DFT results

| Formula | Space group | Case | Theory | Remark | Defect formation energy [eV] |
|---|---|---|---|---|---|
| KRuTeO6 | P312, no. 149 | neutral potassium interstitial, 27-atom supercell, referenced to the pure elements | PBEsol | not the ground state | -2.84 |
| Ti2NbRu6Al3 | C2/m, no. 12 | neutral antisite aluminum on the titanium sublattice, 24-atom supercell, referenced to the pure elements | PBEsol | - | 0.49 |
| EuSeO3Cl | Pnma | neutral Se-on-Cl antisite, 24-atom cell, from the pure elements | r2SCAN | - | 2.80 |
| Ca2VO3 | Immm | neutral V vacancy, 36-atom cell, from the pure elements | vdW-DF2 | doubtful: it includes the strain energy of another functional's geometry | -0.12 |
| Y2Sc5GaN8 | C222, no. 21 | neutral missing scandium atom (site 1 of 4), 32-atom supercell, referenced to the pure elements | r2SCAN | - | 8.88 |
| FrCdCl3 | Pm-3m, no. 221 | neutral missing cadmium atom, 40-atom supercell, referenced to the pure elements | r2SCAN | - | 5.57 |
| Cd3HgZn3S7 | R3m, no. 160 | neutral missing cadmium atom (site 2 of 3), 42-atom supercell, referenced to the pure elements | BEEF-vdW | doubtful: it includes the strain energy of another functional's geometry | 3.04 |
| GeSi3C3Sn | C2, no. 5 | neutral antisite silicon on the tin sublattice, 32-atom supercell, referenced to the pure elements | r2SCAN | - | -1.00 |
| CsMg2Zn2As3 | Pmmm, no. 47 | neutral missing magnesium atom, 32-atom supercell, referenced to the pure elements | SevenNet-l3i5 (machine-learned potential) | - | 1.77 |
| BaLaMn2S5 | P4/mmm | neutral S vacancy (site 1 of 2), 36-atom cell, from the pure elements | HSE06 | not the ground state; doubtful: it includes the strain energy of another functional's geometry | 1.02 |
| ZrNbSb | I4/mmm, no. 139 | neutral missing antimony atom, 30-atom supercell, referenced to the pure elements | HSE06 | doubtful: it includes the strain energy of another functional's geometry | 4.77 |
| Pt3NiCuAl7 | Amm2 | neutral Al vacancy (site 2 of 5), 24-atom cell, from the pure elements | r2SCAN | - | 2.56 |
| HfAuAl | F-43m, no. 216 | neutral antisite hafnium on the aluminum sublattice, 48-atom supercell, referenced to the pure elements | WC | doubtful: it includes the strain energy of another functional's geometry | 2.94 |
| Ca2La3Sn3 | P63/mcm | neutral H interstitial, 32-atom cell, from the pure elements | vdW-DF-cx | doubtful: it includes the strain energy of another functional's geometry | -1.12 |
| HfSiC2 | Pmc2_1, no. 26 | neutral missing silicon atom, 32-atom supercell, referenced to the pure elements | SevenNet-0 (machine-learned potential) | doubtful: it relaxed to a cell whose proportions differ from the given one's by over 8% | 4.47 |
| CsRbMg2Bi2 | P4mm, no. 99 | neutral missing bismuth atom (site 2 of 2), 48-atom supercell, referenced to the pure elements | r2SCAN | - | 3.44 |
| Mo2S3Se | R3m, no. 160 | neutral missing molybdenum atom (site 2 of 4), 36-atom supercell, referenced to the pure elements | optB88-vdW | doubtful: it includes the strain energy of another functional's geometry | 5.12 |
| InGaN2 | R3m, no. 160 | neutral missing nitrogen atom (next to 3 Ga and 1 In), 28-atom supercell, referenced to the pure elements | r2SCAN | - | 2.86 |
| Zr5AlSn2 | C2/c, no. 15 | neutral antisite tin on the zirconium sublattice (15-fold site), 32-atom supercell, referenced to the pure elements | r2SCAN | - | 1.04 |
| MnSnIn4S8 | R3m, no. 160 | neutral missing sulfur atom (next to 3 In and 1 Sn), 28-atom supercell, referenced to the pure elements | HSE06 | not the ground state; doubtful: it includes the strain energy of another functional's geometry | 1.45 |
| Hf8Al4CN3 | P-3m1, no. 164 | neutral missing nitrogen atom (site 1 of 2), 48-atom supercell, referenced to the pure elements | r2SCAN | - | 4.81 |
| Sc4AsSb2Bi | P2/m, no. 10 | neutral antisite arsenic on the bismuth sublattice, 32-atom supercell, referenced to the pure elements | r2SCAN+SOC | - | -1.56 |
| Ta2NbSb | P4_2/mmc, no. 131 | neutral missing antimony atom, 32-atom supercell, referenced to the pure elements | rev-vdW-DF2 | doubtful: it includes the strain energy of another functional's geometry | 4.61 |
| CuCrO2 | C2/m | neutral H interstitial, 32-atom cell, from the pure elements | HSE06 | doubtful: it includes the strain energy of another functional's geometry | 1.31 |
| TiRhCu4 | F-43m | neutral Ti vacancy, 24-atom cell, from the pure elements | PBEsol | - | 3.70 |
| barium cuprate | P3_121, no. 152 | neutral oxygen interstitial, 36-atom supercell, referenced to the pure elements | MACE-MPA-0 (machine-learned potential) | - | -1.17 |
| anatase titania | - | neutral missing titanium atom, O-rich limit, 30-atom supercell | WC | doubtful: it includes the strain energy of another functional's geometry | 5.63 |
| CaCr2B6 | Immm | neutral B vacancy (site 1 of 2), 27-atom cell, from the pure elements | HSE06 | doubtful: it includes the strain energy of another functional's geometry | 1.74 |
| FePd9Sn2 | P4/mmm | neutral Fe-on-Sn antisite, 24-atom cell, from the pure elements | PBEsol | - | 2.04 |
| D022 niobium trialuminide | I4/mmm, no. 139 | neutral antisite niobium on the aluminum sublattice (site 2 of 2), Nb-rich limit, 36-atom supercell | MACE-MPA-0 (machine-learned potential) | - | 1.06 |
| Ba2Mg4Sn3Sb | P-4m2, no. 115 | neutral tin interstitial, 40-atom supercell, referenced to the pure elements | r2SCAN | doubtful | 2.54 |
| Ba2CN2BrI | Cm | neutral C-on-Br antisite, 28-atom cell, from the pure elements | r2SCAN+D3(BJ)-ATM | doubtful: it relaxed to a cell whose proportions differ from the given one's by over 8% | 8.07 |